Calculated properties

1. Fe1 Pd5, (010)-oriented film, around 11 angstroms thick, outermost palladium swapped out for copper: PBEsol work function φ 4.38 eV
2. Hf1 Mn2 Nb1 in P4/mmm, (110) slab, d_slab = 4.3 Å: PBEsol+SOC work function φ 4.18 eV
3. Cr1 Nb1 Ru1 Ta1 in P4mm, (110) slab, d_slab = 6.6 Å: MS-PBEl work function φ 4.38 eV
4. Pt1 Rh2 V1 in Ama2, (100) slab, d_slab = 6.5 Å: r2SCAN work function φ 5.22 eV
5. Au4 In1 Sb2 Sn1 in I4/mmm, (100) slab, d_slab = 8.5 Å: HSE06 work function φ 4.37 eV
6. Ca1 Co4 Sn6, (001)-oriented film, ≈9-Å-thick layer with the outermost Sn substituted by Ge, indices in the ordered crystal's lattice basis: HSE06 work function φ 4.82 eV
7. Ge7 Ta10 in P3̄1m, (101̄0) slab, d_slab = 13.4 Å: r2SCAN work function φ 4.70 eV
8. Pd2NiAu in R-3m, (10-10) surface, 6.4 Å film: PBEsol work function φ 5.14 eV
9. Ca1 Ga2 Sn1 in Pnma, (100) slab, d_slab = 10.7 Å: r2SCAN work function φ 3.72 eV
10. Al5 Sc6 Zn1 in Cmmm, (010) slab, d_slab = 21.2 Å: r2SCAN work function φ 3.84 eV
11. HfNb2IrO8 in Cmmm, (010) surface, 10.2 Å film: r2SCAN (remark: doubtful: the run may have ended in a false, metastable or unconverged electronic or spin state) work function φ 4.52 eV
12. C3 Mo1 Ti3 in Cmcm, (001) slab, d_slab = 10.7 Å: LDA work function φ 4.55 eV
13. Ag1 F3 in Pnma, (001) slab, d_slab = 8.4 Å: PBEsol work function φ 8.58 eV
14. Al3 Co2 Zn1 in P4/mmm, (101) slab, d_slab = 10.9 Å: optB86b-vdW work function φ 4.32 eV
15. Fe2 In1 Nb1 in Fm3̄m, (110) slab, d_slab = 4.3 Å: HISS (remark: doubtful: this k-mesh is coarse for a metal) work function φ 4.45 eV
16. Al3 Rh1 Sn2 Y3 in P6̄2m, (101̄0) slab, d_slab = 12.4 Å: PBEsol work function φ 3.41 eV
17. Fe13 Si2 in C2/m, (001) slab, d_slab = 14.0 Å: PBEsol work function φ 4.29 eV
18. Cu2 Hf1 Si2 in I4/mmm, (100) slab, d_slab = 3.7 Å: r2SCAN+SOC work function φ 4.40 eV
19. Al1 La5 Mg4 in P4/mmm, (110) slab, d_slab = 5.5 Å: r2SCAN work function φ 2.94 eV
20. MoNi5 in P-62m, (10-10) surface, 3.8 Å film: PBEsol work function φ 4.97 eV
21. Ir1 Rh1 Si1 Zn1 in F4̄3m, (110) slab, d_slab = 10.4 Å: r2SCAN work function φ 5.07 eV
22. Au1 Hf1 In1 in P6̄m2, (112̄0) slab, d_slab = 11.7 Å: PBEsol work function φ 4.47 eV
23. Fe1 Ge2, (100)-oriented film, around 9 angstroms thick, outermost germanium swapped out for lead: HISS (remark: doubtful) work function φ 4.03 eV
24. Ag1 Au1 In2 Ni1 in P3m1, (112̄0) slab, d_slab = 8.8 Å: HSE06 work function φ 4.35 eV
25. In3 Mg2 Pd4 in P3̄m1, (112̄0) slab, d_slab = 6.8 Å: HSE06 work function φ 4.20 eV
26. Al4 Ir1 Ni2 Pt1 in I4mm, (100) slab, d_slab = 6.1 Å: r2SCAN work function φ 4.92 eV
27. Au5 Cu1 Sn4 in I4, (110) slab, d_slab = 5.9 Å: PBEsol work function φ 4.39 eV
28. Au1 Ca1 Ga1 in Imm2, (100) slab, d_slab = 9.0 Å: rMS-RPBEl work function φ 3.36 eV
29. Ge6 Ni6 Y1 in P6/mmm, (101̄1) slab, d_slab = 11.5 Å: HSE06 work function φ 4.75 eV
30. ThCr2Si2-type LaCo₂P₂, (101) slab, d_slab = 7.1 Å: PBEsol work function φ 4.26 eV
31. Ru5 W1, (101̄0)-oriented film, ~8 Å slab cut parallel to {11-20} of the hexagonal parent structure, with Co occupying the outermost Ru sites: LDA work function φ 4.69 eV
32. bowieite (Rh₂S₃), (010) slab, d_slab = 6.0 Å: PBEsol work function φ 5.47 eV